crystal	symmetry	method	enthalpy of formation [eV atom⁻¹]
Sn2TiS4Te2	Cm, No. 8	HSE06+D3(BJ)	-0.66